Computed values

When Nb4Mo3Ni2 (space group P-3m1) is calculated with PET-OMat-S (machine-learned potential), the compression modulus is 190 GPa.
We ran WC on β-MoSi2 (space group P6222) (-0.5% uniaxial strain along [11-20]) (remark: doubtful: the gap is so narrow that the bands may be crossed or inverted) and found that its calculated lowest direct band-gap energy E_dir is 0.539 eV.
We ran r2SCAN on Y3As2Bi (space group No. 164) (P-3m1 chemical order, 33% hetero-pairs) and found that its density of states N(E) averaged over approximately EF ± 0.4 eV is 0.165 states/eV per atom.
When IrNiP (space group P4/nmm) is calculated with RPA@r2SCAN (remark: doubtful: it includes the strain energy of another functional's geometry), the ΔHf is -0.34 eV per atom.
When Co2VTa3 (space group No. 42) ([001] axis strained uniaxially by +1.5%) is calculated with LDA, the density of states N(E) averaged over approximately EF ± 0.2 eV is 0.933 states/eV per atom.
When Sr4CoVO8 (space group Pmmn) is calculated with PBE+U, the length of lattice vector a is 3.839 Å, the lattice parameter b is 12.49 Å and the c-axis length is 7.947 Å.
When SbSeBr (space group No. 186) is calculated with QSGW, the calculated lowest direct band-gap energy E_dir is 1.896 eV.
When SnHfS3Te (space group No. 156) is calculated with PET-OMat-S (machine-learned potential) (remark: doubtful: it includes the strain energy of another functional's geometry), the ΔHf is -0.85 eV per atom.
When Ga2MgSiN4 (space group No. 25) is calculated with HSE12, the calculated Eg is 3.28 eV.
We ran r2SCAN on MnCu2SiS3Se (space group No. 8) (at a pressure of 7.5 GPa) and found that its net magnetization is 0.62 Bohr magnetons per atom.
When AgNa2PS4 (space group No. 82) is calculated with PBEsol (remark: doubtful), the electron effective mass is 0.30 m0.
We ran r2SCAN on Al2Pd (space group No. 225) (at a pressure of 16 GPa) and found that its mean atomic volume is 15.4 A^3/atom.
We ran PBEsol on Ca2SF2 (space group No. 164) (remark: doubtful) and found that its directionally averaged hole effective mass (harmonic mean) is 1.139 m0.
Experiment gives AsS (α-realgar, P21/c) at ambient pressure a band gap of 2.4 eV. When AsS (space group No. 15) (at a pressure of 3 GPa) is calculated with LDA, the calculated Eg is 1.17 eV.
We ran PBEsol on Al2Ti2C3 (space group No. 12) and found that its mean atomic volume is 11.2 A^3/atom.
When C5H10N2Se2 (space group No. 15) (at the lattice parameters of C5H10N2S2) is calculated with r2SCANh, the calculated Eg is 3.61 eV.